When cleavage on the (10-10) plane of HfS2 in P-3m1 (1T polytype, cut between atomic planes 1.05 Å apart, with S outermost on both sides) is calculated with r2SCAN+rVV10 (remark: not checked against measurements), the rigid work of separation (both faces together, unrelaxed) is 2.34 J/m², the peak traction (in rigid separation) is 16.2 GPa, the opening at the peak traction is 0.53 Å and the rigid work of separation per broken bond is 1.56 eV.